We ran EAM (force field) on CoAl5 (P2/m) and found that its Hill-averaged shear modulus G_H is 40.23 GPa, its Hill-averaged Young's modulus is 105.3 GPa, its Hill-averaged Poisson ratio is 0.309, its polycrystalline longitudinal sound velocity is 6.500 km s⁻¹, its transverse elastic wave velocity in the polycrystal is 3.419 km s⁻¹ and its elastic-constant Debye temperature T_D is 455.7 K.
When hexagonal ordered Ta₀.₅Nb₀.₅C (P6̄m2, hexagonal) is calculated with DFT (PBE), the E_f is -0.22 eV atom⁻¹.